Simulation summary

bare W(110) as against amorphous SiO$_2$ with 4.1 × 10¹⁴ OH/cm², initial uptake of HfCl4 after the inhibitor CF3COOH (100 Pa; a layer with a one-molecule gap in each cell wherever it stays), p$_{precursor}$ = 10 Pa by transition-state theory on rev-vdW-DF2//r²SCAN+rVV10 (no better than guessing on published processes) (remark: this method missed its lab check on sticking probabilities; first steps on ideal surfaces, not a film's selectivity; one patch of a glass that a learned potential made; the slab has a lower form; this approach missed its lab check on selectivity; uptake on W(110) is rough) → base-10 logarithm of the uptake rate on W(110) relative to SiO$_2$ at 150 °C 0.1